Calculated properties

- tetragonal ZrNbSi₂O₈ (I4̄, No. 82): DFT-PBEsol (remark: doubtful) density of states within about 0.4 eV of the Fermi level 0.244 states/eV per atom